{"formula": "monoclinic AgAu4Sn", "sg": "C2/m, No. 12", "xc": "r2SCAN meta-GGA", "unscreened plasma energy of the conduction electrons [eV]": 7.17, "lowest principal unscreened plasma frequency [eV]": 6.81, "plasmonic figure of merit −ε′/ε″ at 633 nm": 1.4, "percentage of solar radiation absorbed by an opaque slab [%]": 22, "light transmittance τ_v of a 10 nm layer [%]": 30, "energy width ΔE of the hyperbolic window [eV]": 0.00}